Calculated properties

| Formula | Symmetry | System | Functional | Remark | Result |
|---|---|---|---|---|---|
| NbWSe4 | - | sheet, +0.5% biaxial strain in its plane | PBE | - | work function 5.36 eV |
| hexagonal O8Ti3V | P63mc | - | HSE06 | doubtful: the k-points may have missed a band edge, or a crossing of bands | theoretical band gap 0.18 eV |